NaRb2TlCl6 [R-3] was studied in PBEsol (remark: doubtful), where its hole eff. mass (directional harmonic avg.) equals 1.859 m₀.
Within PBEsol, triclinic AlIn3P2AsSb [#1] is found to have a hole eff. mass (directional harmonic avg.) of 0.111 m₀, a Hill shear modulus of 29.91 GPa, an E_Hill of 77.07 GPa, a highest Gamma-point phonon wavenumber of the calculated cell of 403.9 1/cm, an excess enthalpy over a mechanical mixture of I-4 In4P2AsSb and I-4 Al4P2AsSb of 1.863 meV/atom and a polycrystalline Poisson's ratio ν (Hill average) of 0.288.
trigonal Cd2Zn2SSe3 [#156] was studied in PBEsol, where its hole eff. mass (directional harmonic avg.) equals 0.266 m₀, its Hill shear modulus equals 20.13 GPa, its E_Hill equals 54.29 GPa, its elastic stiffness coefficient c11 equals 85.98 GPa and its elastic stiffness coefficient c12 equals 46.56 GPa.
monoclinic ScSbSeTe2 [#12] was studied in optB88-vdW, where its hole eff. mass (directional harmonic avg.) equals 0.397 m₀.
Within LDA, cubic K2MgZnF6 [#225] (remark: doubtful) is found to have a hole eff. mass (directional harmonic avg.) of 4.561 m₀.
orthorhombic MgZnHfO4 [#74] was studied in PBEsol (remark: doubtful: two programs disagree under PBEsol), where its hole eff. mass (directional harmonic avg.) equals 1.241 m₀.
KLiS [P-6m2] was studied in r2SCAN (remark: doubtful), where its hole eff. mass (directional harmonic avg.) equals 1.213 m₀.
rhombohedral NaYIn2Cl6 [#146] was studied in optB88-vdW, where its hole eff. mass (directional harmonic avg.) equals 1.206 m₀.
Li2Ga2Se3Te [C2] was studied in LDA, where its hole eff. mass (directional harmonic avg.) equals 0.395 m₀.
monoclinic HgIn2SnI4 [#12] was studied in HSE06 (remark: doubtful), where its hole eff. mass (directional harmonic avg.) equals 0.388 m₀.
Within vdW-DF, rhombohedral Na2LiRhCl6 [#146] (remark: doubtful) is found to have a hole eff. mass (directional harmonic avg.) of 4.180 m₀.
tetragonal ordered Zn0.5Cd0.5At2 [#82] ((1,1) superlattice) was studied in PBEsol, where its hole eff. mass (directional harmonic avg.) equals 0.391 m₀, its Hill shear modulus equals 5.55 GPa, its E_Hill equals 14.00 GPa, its highest Gamma-point phonon wavenumber of the calculated cell equals 159.5 1/cm, its polycrystalline Poisson's ratio ν (Hill average) equals 0.262 and its longitudinal wave speed cL in a polycrystal equals 1.584 km/s.